DFT results

## amorphous InGaZnO₄ (a-InGaZnO₄), O atom (of a hydroxyl; neighbours Zn at 2.03 Å (which has 4 O), In at 2.19 Å (5 O), Zn at 2.42 Å (5 O); H at 0.977 Å; 0.98 Å from the defect) at interstitial H (charge +1; as a hydroxyl; nearest metals Ga at 2.3 Å, Zn at 2.5 Å, Zn at 2.5 Å, In at 2.6 Å and Zn at 2.7 Å)
r²SCAN with half a core hole results
remark: such values missed their lab check; a learned potential made the glass
change in oxygen K-edge X-ray absorption onset energy from that of the same atom without the defect: 2.50 eV
O K-edge XANES centroid shift (same atom, with defect minus without): 1.29 eV